First-principles data

We ran r2SCAN on monoclinic Mg2ScO2(BO3) [Cm] and found that its computed band gap is 4.02 eV. We ran DD-r²SCANH with spin-orbit coupling on calcite-type GaBO3 and found that its computed band gap is 7.92 eV. We ran HSE06 on monoclinic Ba5SnBr6 [C2/m] and found that its computed band gap is 0.73 eV. When rhombohedral CsBiF6 [R-3] is calculated with HSE06, the computed band gap is 5.39 eV.